Simulation summary

## polar Pca2₁ HfO₂ containing Be on 3.12% of cation sites together with compensating O-site vacancies on 1.56% of O sites, no applied stress, one SQS realization with cell contents Hf₃₁BeO₆₃
r²SCAN+rVV10 results
average AIM (Bader) charge of Be: 1.76 e
average AIM (Bader) charge of Hf: 2.73 e
average AIM (Bader) charge of O: -1.37 e

## indium gallium zinc oxide (P2/m, No. 10), (Al_Ga–Va_O) defect complex, Ga and Zn ordered in rows, charge +2, C1 symmetry, local vibrational mode: the highest of 4, mainly a stretch of O-Al
PBEsol at r²SCAN's lattice results
remark: its lab check passed, but had no case like this; the structure may be metastable in r2SCAN
ω_harm: 770 1/cm

## monoclinic hafnium(IV) oxide, F_O defect, charge +1, on the O site with 3 Hf at 2.04 to 2.14 Å, atom: Hf with 6 O at 2.04 to 2.22 Å and 1 F at 2.18 Å, 2.2 Å from the defect
r²SCAN ΔSCF results
remark: such values missed their lab check, which had only other elements; the frozen core may make Hf's shifts 10 to 20% too large
Hf 4f core-level binding energy shift from the defect-free crystal: 0.54 eV
initial-state term of ΔEB(Hf 4f) (defective minus perfect crystal): 0.52 eV
final-state contribution to the Hf 4f core-level shift relative to the perfect crystal: 0.02 eV

## bare rutile TiO2(110), N atom (in C6H18HfN3; bonded to 2 C and Hf; N-C 1.45 Å, N-Hf 2.04 Å) of the adsorbed product of the step Hf(NMe2)4 → Hf(NMe2)3* + NMe2*, coverage 0.87 per nm²
r²SCAN ΔSCF on r²SCAN+rVV10 geometries results
remark: its lab check passed, but had no case like this; the product may have lower forms
N 1s binding energy (referenced to the vacuum level of the adsorbate-free surface, calibrated to one measured line): 403.39 eV

## gas-phase reaction Zn(acac)2(NMe3) → Zn(acac)2 + NMe3, acac: acetylacetonato
a collision-limit estimate on ωB97M(2)//PBE0-D3(BJ) results
remark: not checked against measurements
upper-limit estimate of log10(k∞ / s⁻¹) at T = 200 °C: 11.7
upper-limit estimate of log10(k∞ / s⁻¹) at T = 300 °C: 12.7

## gaseous BMe2(NHMe)⁺, doublet, cation of: dimethyl(methylamino)borane
ωB97X-D3(BJ) results
Hirshfeld charge q(B): 0.29 e
charge per CH3 ligand (Hirshfeld): 0.07 e
Hirshfeld charge on the methylamido ligand: 0.57 e
Hirshfeld spin population ρ_spin(B): 0.04
Hirshfeld ρs per Me ligand: 0.05
Hirshfeld spin population on the methylamido ligand: 0.85

## diffusion of subsurface H toward the Al-terminated RuAl(100) surface, 1.4 H/nm², most stable site at 2.15–4.3 Å depth → most stable site at depth ≤ 2.15 Å
RPBE on rescaled rev-vdW-DF2 geometries results
remark: not checked against measurements
overall barrier height excluding zero-point energy: 0.23 eV

## wurtzite AlN doped with 50% Sc on the cation sites, (0001)-oriented film at 0% biaxial strain, single Al₂₄Sc₂₄N₄₈ special quasirandom structure
r²SCAN results
remark: the same calculation in r2SCAN+rVV10 missed its lab check
thickness-mode electromechanical coupling coefficient kt²: 39.8 %